{"formula": "NbNiPd", "sg": "Pmmm, #47", "case": "1/1 superlattice", "xc": "WC", "enthalpy of formation [eV/atom]": -0.3}
{"formula": "Zr8Rh2FeNi", "sg": "P422", "case": "1 + 1 superlattice", "xc": "HSE06", "remark": "doubtful: it includes the strain energy of another functional's geometry", "enthalpy of formation [eV/atom]": -0.3}
{"formula": "Fe3CoPd2", "sg": "P2/m, #10", "xc": "PBEsol", "magnetic moment [μB per atom]": 1.8}
{"formula": "VWC2", "sg": "Imm2, #44", "xc": "r²SCAN", "average volume per atom [Å^3/atom]": 10}
{"formula": "MgGeSbAs", "sg": "P-4", "case": "2 + 2 superlattice", "xc": "PBEsol", "enthalpy of formation [eV/atom]": -0.1}
{"formula": "Ti2Ta2Ru2Co3Ni3", "sg": "R3m, #160", "case": "1/1 superlattice", "xc": "PBEsol", "enthalpy of formation [eV/atom]": -0.3}
{"formula": "PdPtSi", "sg": "P4/mmm, #123", "case": "2/2 superlattice", "xc": "PET-OMat-S (machine-learned potential)", "G_Hill [GPa]": 41.45, "Hill Young's modulus EH [GPa]": 115.2, "VRH Poisson's ratio": 0.390, "isotropic aggregate VP [km/s]": 4.446, "transverse sound velocity vt of the polycrystalline aggregate [km/s]": 1.889, "Debye temperature ΘD from the average sound velocity [K]": 253.9}
{"formula": "SrLiP", "sg": "P-6m2, #187", "xc": "r²SCAN", "bulk modulus [GPa]": 45}